## La2Th (Immm)
r²SCAN+rVV10 results
compression modulus: 31 GPa

## GeB2O4 (Ama2)
DFT (r2SCAN) results
compression modulus: 152 GPa

## Ti2AsSe2 (R-3m)
DFT (r2SCAN) results
compression modulus: 38 GPa

## BaZnO2 (P3121)
r²SCAN+U results
compression modulus: 93 GPa